DFT results

* Nb10Pb7 (P-31m), -1.6% (0001) biaxial strain: r2SCAN+SOC V/N 21 A^3/atom
* YGaGe (P63/mmc): OFR2 density of electronic states g(E) within roughly 0.2 eV on either side of the Fermi level 0.309 states/eV per atom
* Ti3Sn (Pm-3m), -2.4% (110) biaxial strain: LDA (remark: doubtful) average Fermi velocity 1.971 10⁵ m/s
* Y2Co5As2 (P4/mmm), on the lattice of Y2Co5P2: PBEsol+SOC density of electronic states g(E) within roughly 0.2 eV on either side of the Fermi level 0.722 states/eV per atom, maximum local spin moment 0.438 Bohr magnetons, maximum absolute m_orb over all atomic sites 0.032 Bohr magnetons